Calculations on BaTb2O4 (P21/m) with HSE06 (remark: 4f levels left out) yield a calculated least direct gap of 4.59 eV. Calculations on the potassium lithium oxide KLiO (P4/nmm) with HSE06 yield a calculated least direct gap of 3.27 eV, a density of 1.93 g/cm³ and an energy above competing phases of 128 meV/atom.